DFT results

4H-silicon carbide in P6_3mc, iridium-on-silicon substitution, 4H polytype, charge -1, spin 1, on the hexagonal site of Si, about Cs symmetry, nucleus: Si with 4 C at 1.84 to 1.89 Å, 3.12 Å from the atom with the most spin / PBEsol on HSE06 geometries (remark: the ground state is unsure; the isotropic part lacks core polarization) / ²⁹Si Fermi contact term: -12.3 MHz / anisotropic ²⁹Si hyperfine constant b (A∥ = a + 2b): -0.83 MHz
Si (silicon), substitutional germanium next to substitutional gold, charge +1, spin 1, about Cs symmetry, nucleus: Si with 4 Si at 2.35 to 2.36 Å, 5.94 Å from the atom with the most spin, mean of 4 alike / HSE (remark: the ground state is unsure; the isotropic part lacks core polarization) / ²⁹Si Fermi contact term: -8.44 MHz / anisotropic ²⁹Si hyperfine constant b (A∥ = a + 2b): -2.31 MHz